Simulation summary

Task: estimate the SCAN result for rhombohedral LuScB2S6 (space group R-3).
Answer: computed widest gap near the Fermi level 1.992 eV and computed gap between filled and empty levels 1.992 eV

Q: What does MS2 give for neutral Li at an interstitial site (Li_i) in w-BN (48-atom supercell at +1.5% (0001) epitaxial strain)?
A: The computed widest gap near the Fermi level is 5.602 eV and the computed gap between filled and empty levels is 0.000 eV.
As measured, undoped BN (hexagonal (h-BN), P63/mmc) has a band gap of 5.8 eV (reflection).

Q: What does r2SCAN meta-GGA give for Cl substituting for Se in Mg4SeTe3 (space group P-4m2) (1 in 4)?
A: The computed widest gap near the Fermi level is 2.523 eV and the computed gap between filled and empty levels is 0.000 eV.

Q: What does r2SCAN+D3(BJ) give for a neutral As-on-P antisite (As_P) (site 1 of 4) in monoclinic Ga4AlP4As (space group Cm) (30-atom simulation cell)?
A: The computed widest gap near the Fermi level is 1.817 eV and the computed gap between filled and empty levels is 1.817 eV.

Q: What does DFT (PBEsol) give for a Br dopant on a Se site (Br_Se) (site 2 of 4) in monoclinic Cd3SSe2 (space group Cm) (8.33% Br-doped)?
A: The computed widest gap near the Fermi level is 0.647 eV and the computed gap between filled and empty levels is 0.000 eV.

Task: estimate the HSE06@PBE result for a two-dimensional (2D) nanosheet of CdInAlS4.
Answer: computed widest gap near the Fermi level 1.933 eV and computed gap between filled and empty levels 1.933 eV

Q: What does DFT (PBEsol) give for a Sn dopant on an Al site (Sn_Al) (site 1 of 3) in orthorhombic GaAl3P4 (space group Pmn21) (8.33% Sn-doped)?
A: The computed widest gap near the Fermi level is 1.210 eV and the computed gap between filled and empty levels is 0.000 eV.

Q: What does GLLB-SC give for tetragonal GeSi5N8 (space group I-4)?
A: The computed widest gap near the Fermi level is 5.577 eV and the computed gap between filled and empty levels is 5.577 eV.